Computed values

| Formula | Space group | System | measured | Theory | Result |
|---|---|---|---|---|---|
| Mg2SiO4 | P-3m1 | Nb substituting for Si, 1 in 6 | undoped Mg2SiO4 (forsterite, Pnma): band gap 8.7 eV (300 K, normal-incidence specular reflectance) | HSE06 hybrid DFT | theoretical widest band gap in the vicinity of the Fermi level 4.134 eV; theoretical HOMO-LUMO gap 1.795 eV; total spin moment per cell 1 μB; highest spin magnetic moment among all atomic sites 0.762 μB |
| MnWO4 | P2/c | neutral O vacancy (next to 1 Mn and 2 W), 24-atom cell | - | HSEsol | theoretical widest band gap in the vicinity of the Fermi level 1.586 eV; theoretical HOMO-LUMO gap 1.586 eV; total spin moment per cell 20 μB; highest spin magnetic moment among all atomic sites 4.550 μB |
| Ag2BeSiSe4 | I-4, #82 | Br_Se center, 1 of 16 replaced | - | SCAN+rVV10 | theoretical widest band gap in the vicinity of the Fermi level 0.710 eV; theoretical HOMO-LUMO gap 0.710 eV |
| Ba2CaCr2O6 (barium calcium chromium oxide) | I4/mmm, #139 | - | - | HSE06 hybrid DFT | theoretical widest band gap in the vicinity of the Fermi level 1.683 eV; theoretical HOMO-LUMO gap 1.683 eV; highest spin magnetic moment among all atomic sites 2.496 μB |